Simulation summary

A Si atom (bonded to N and 3 C) of intact adsorbed trimethyl(pyrrolidino)silane on pristine W(110) (adsorbed at an areal density of 0.88/nm²) was studied in r²SCAN+rVV10, where its r(Si-N) equals 1.82 Å, its min. Si-C bond distance equals 1.86 Å, its d_max(Si–C) equals 1.88 Å and its vertical distance above the highest heavy atom of the adsorbate-free surface equals 3.6 Å.